With B3LYP-D4/C-PCM, we obtain for the first intermediate on the reaction path for Ge–Si cleavage by OH⁻(aq) in SiGe modeled as the GeHF₂-SiH₃ cluster (3 further explicit waters, etchant at 1 mol/L, associative path; at this point: adduct) a length of the Ge–Si bond to the leaving group of 2.392 Å, an interatomic distance between Ge and O in the new bond of 1.839 Å and an angle subtended at the central atom by the added group and the leaving group of 117 °. With r2SCAN ΔSCF, we obtain for a hydroxyl's O at interstitial H (charge +1) in a-InGaZnO₄ obtained at a quenching rate of 270 K ps⁻¹ (remark: a learned potential made the glass; without the cell's charged background, about 0.2 eV higher per unit of positive charge; some sites include a lasting rearrangement of the glass) a mean O 1s binding energy of 32 sites minus that of all O atoms in the defect-free film of 1.58 eV, a ΔBE(O 1s) relative to the O mean in the defect-free film (min of 32 sites) of 0.35 eV, an O 1s core-level binding energy shift relative to the O average in the defect-free film (maximum over 32 sites) of 2.48 eV, a ΔBE(O 1s) vs. the defect-free film's O mean, avg. of the 6 sites bonded to 2 In + 1 Zn of 1.43 eV, a ΔBE(O 1s) vs. the defect-free film's O mean, avg. of the 4 sites bonded to 1 In + 1 Ga of 1.74 eV and an average O 1s chemical shift for oxygen bonded to 1 In, 1 Ga and 1 Zn (6 sites, relative to the mean oxygen binding energy in the defect-free film) of 1.78 eV.